Computed values

bare Ru(0001), surface Ru atom (bonded to 9 Ru, and to 2 N of the adsorbate; level with the adsorbate-free surface's top heavy atom) beside intact adsorbed N2O, coverage 0.99 per nm² by RPBE ΔSCF on r²SCAN+rVV10 geometries (remark: at best metastable, as a reacted form is lower) => Fermi-referenced Ru 3d5/2 XPS binding energy calibrated to a single measured peak 279.89 eV, Ru 3d5/2 relative binding energy (substrate line set to zero) -0.10 eV